Computed values

- (111) Rh2CaB2 surface [Fddd]: DFT-r2SCAN γ_surf 1.45 J/m2